Computed values

The etch step (*Ge)3GeH + H2O(g) + NH3(g) → (*Ge)3Ge(OH) + H2(g) + NH3(g) (H2O replacing H, with NH3 as the proton's relay) on H-covered Ge(111) with one adatom bound to each topmost Ge (cell area 1.25 nm²) was studied in r²SCAN+rVV10, where its Ge-O distance at the transition state (a bond that the reaction forms) equals 1.88 Å, its N-H distance at the transition state (a bond that the reaction forms) equals 1.03 Å, its H-H distance at the transition state (a bond that the reaction forms) equals 1.10 Å, its O-H distance at the transition state (a bond that the reaction breaks) equals 1.85 Å, its N-H distance at the transition state (a bond that the reaction breaks) equals 1.22 Å and its Ge-H distance at the transition state (a bond that the reaction breaks) equals 1.81 Å.